DFT results

compound & symmetry & method & result \\
\hline
Ca$_3$Ag$_4$Al$_2$ & C2/m & r2SCAN & elastic constant (C11) 73.4 GPa; elastic constant (C12) 43.0 GPa; elastic constant (C13) 38.5 GPa; elastic constant (C22) 104 GPa; elastic constant (C23) 32.3 GPa; elastic constant (C33) 81.7 GPa \\
Y$_2$CuAuSi$_2$ & P$\bar{6}$m2 & r2SCAN & formation energy -0.81 eV per atom \\
Y$_2$PdAl$_8$ & P4/mmm & r2SCAN & mean Bader charge (Y) 1.28 e; mean Bader charge (Pd) -3.78 e; mean Bader charge (Al) 0.15 e \\
CaPbZnCl$_6$ & P$\bar{3}$1c & r²SCAN+rVV10 & volume 26.2 Å³ per atom \\
BaMgIn$_{11}$ & C2/m & r2SCAN & nearest neighbours (In–In) 3.03 Å; nearest neighbours (Mg–In) 3.03 Å; nearest neighbours (Ba–In) 3.85 Å \\
C$_8$H$_7$N$_5$O$_2$ & P$\bar{1}$ & r²SCAN+rVV10 & electrons per atom (filled shells, C 2p) 2.8; band centre from the valence band top (filled shells, C 2p) -4.48 eV; electrons per atom (filled shells, H 1s) 0.7; band centre from the valence band top (filled shells, H 1s) -5.20 eV; electrons per atom (filled shells, O 2p) 4.4; band centre from the valence band top (filled shells, O 2p) -3.14 eV \\
C$_{15}$H$_{11}$NO$_3$ & P$\bar{1}$ & r²SCAN+rVV10 shifted to the HSE06 gap & refractive index at long wavelengths 1.89; electronic permittivity 3.58; refractive index at 589 nm 1.98; birefringence at long wavelengths 0.632; birefringence at 589 nm 0.783; Abbe number 12 \\
Y5Co2O12 & P1 & r²SCAN+U & electron mass (at 8° from [111]) 19 m_e \\
Li$_3$CmSe$_3$ & R$\bar{3}$ & r2SCAN & energy above hull 15 meV/atom; cohesive energy 3.95 eV/atom; density 5.23 g/cm³; net moment 0.00 μB per formula unit; formation energy with spin-orbit coupling -1.644 eV/atom \\
C9H6OS & Pc & r²SCAN+rVV10 & mean Bader basin volume (C) 10.4 Å³; mean Bader basin volume (H) 6.4 Å³; mean Bader basin volume (O) 18.4 Å³; mean Bader basin volume (S) 24.9 Å³ \\
FePd$_5$Te & P4/mmm & r2SCAN & bulk modulus 145 GPa \\
Ag$_3$Zr$_3$S$_8$ & R$\bar{3}$m & r2SCAN & states at the Fermi level 0.37 per eV per atom \\
AgCu2MgO2(SeO4)2 & P1 & HSE06 & calculated least direct gap 1.79 eV \\
EuSeO$_4$ & Cmcm & r2SCAN & magnetisation 0.83 T; spin polarisation at Fermi level 88 % \\
Hg2Mo2O7 & P-1 & r2SCAN & volume 15.1 Å³ per atom \\
MgGaSi & Pnma & r2SCAN & interband ε2 (3 eV) 26; interband ε2 (5 eV) 4.9 \\